First-principles data

When PbSi4C5 [I-4] is calculated with GFN1-xTB (tight binding), the theoretical E_gap is 2.2 eV.

We ran PBEsol on Pd3Au [Pmm2] and found that its average DOS within approximately ±0.2 eV of the Fermi level is 1.708 states/eV per atom, its isotropically averaged Drude plasma energy is 4.917 eV, its ⟨ρλ⟩ (orientational average) is 6.568 10⁻¹⁶ Ω m² and its E − E(Pm-3m) is 47.14 meV per atom.

When NaScS2 [R-3m] is calculated with PET-OMAD-S (machine-learned potential), the atomic volume is 20 Å³ per atom.

We ran PET-OMat-S (machine-learned potential) on Au4AgSn3 [Pmm2] and found that its bulk elastic modulus is 75 GPa.

When ZrTi2Ru [P4/mmm] is calculated with r²SCAN, the heat of formation is -0.4 eV per atom.

When Y6Mg2AlIn3 [I4mm] is calculated with r²SCAN (remark: without LO-TO splitting), the highest optical phonon frequency at Γ is 238 cm⁻¹.

When MoTaC2 [P3m1] is calculated with MS1, the atomic volume is 13 Å³ per atom.

When Ag4SiGeSe5S [Cm] is calculated with r²SCAN, the mean nearest-neighbour distance of Se is 2.303 angstrom and the mean nearest-neighbour distance of S is 2.261 angstrom.

When WO2Cl2 [Pmc2_1] (-3% equibiaxial strain in (100)) is calculated with rVV10, the atomic volume is 23 Å³ per atom.

We ran PBEsol on Ga3AlP4 [Amm2] and found that its theoretical smallest direct gap is 1.494 eV.

We ran PET-OMat-S (machine-learned potential) on AuPbBi [P3m1] and found that its bulk elastic modulus is 28 GPa.

We ran r²SCAN on PtAg3 [Pm-3m] (-1% equibiaxial strain in (111)) and found that its average DOS within approximately ±0.2 eV of the Fermi level is 0.283 states/eV per atom, its average electron speed at the Fermi level is 9.834 10⁵ m/s, its E_strained − E_unstrained is 2.434 meV per atom and its average in-plane normal stress (+ tensile, − compressive) is -2.393 GPa.